Computed values

crystal & space group & case & theory & remark & result & experiment \\
\hline
K2TeCl4I2 & I4/m & - & PET-OMat-S (machine-learned potential) & - & lowest optical phonon at the zone centre (negative if imaginary) 12.91 cm⁻¹ & - \\
ZnTe & P6422 & -3% biaxial strain in the (10-10) plane & DFT (r2SCAN) & - & hole mass (harmonic mean over directions) 0.186 m_e; energy relative to the unstrained cell 17.28 meV/atom; mean in-plane stress, positive in tension -3.581 GPa & unstrained ZnTe (zincblende, F-43m): hole mass = 0.65 m_e \\
tetragonal Cr$_{8}$Ni & I4/mmm, tetragonal & - & BLYP & doubtful: it includes the strain energy of another functional's geometry & formation energy 0.12 eV/atom & - \\
tetragonal Pd$_{9}$AgBi$_{2}$ & P4/mmm, tetragonal & - & r²SCAN-L & - & density of states within about 0.4 eV of the Fermi level 0.640 states/eV per atom & - \\
orthorhombic TiFe$_{3}$PtNi & Amm2, orthorhombic & - & MACE-MPA-0 (machine-learned potential) & - & formation energy -0.25 eV/atom & - \\
monoclinic Hf$_{3}$Si$_{5}$Ge & C2, monoclinic & - & PET-MAD-S 1.6 (machine-learned potential) & - & volume 16.3 Å³/atom & - \\
IrCuO4 & I41md & - & hybrid DFT (HSE06) & - & volume 10.0 Å³/atom & - \\
tetragonal CrPd$_{9}$Au$_{2}$ & I4/mmm, tetragonal & - & DFT (r2SCAN) & doubtful & net magnetic moment 0.30 μB/atom & - \\
tetragonal TiTaSi & I4/mmm, tetragonal & - & DFT (LDA) & doubtful: it includes the strain energy of another functional's geometry & formation energy -0.57 eV/atom & - \\
Al5PAs4 & R-3m & - & MS-PBEl & - & density of states within about 0.2 eV of the Fermi level 0.331 states/eV per atom & - \\
rhombohedral Fe$_{4}$Ga$_{3}$Ge & R3, rhombohedral & - & DFT (PBEsol) & - & density of states within about 0.2 eV of the Fermi level 0.774 states/eV per atom; spin polarisation near the Fermi level -54.76 %; largest spin moment on one atom 1.866 μB & - \\
Sn7Ge7Si2 & P3m1 & -2% biaxial strain in the (10-10) plane & DFT (r2SCAN) & - & energy relative to the unstrained cell 9.544 meV/atom; mean in-plane stress, positive in tension -2.766 GPa & - \\